Compound; Space group; Method; Remark; E − E(I-42d ordering) [meV per atom]
CdZnTe2; Aem2; DFT-HSE06; -; 2.106
orthorhombic CuAlTe₂; Pmm2, orthorhombic; DFT-HSE06; -; 10.79
Mg2STe; P-4m2; HSEsol; doubtful: it includes the strain energy of another functional's geometry; 26.14
MgHgTe2; Amm2; MS2; -; -2.317